Simulation summary

| Compound | Method | Smallest Mn-Cl interatomic distance, central atom to ligand [Å] | Longest Mn-Cl bond length, centre to ligand [Å] | IAO net atomic charge on the central manganese atom [e] | Bader partial charge on the Mn centre [e] |
|---|---|---|---|---|---|
| gaseous MnCl3 | PBE0-D3(BJ) | 2.120 | 2.136 | 1.35 | 1.53 |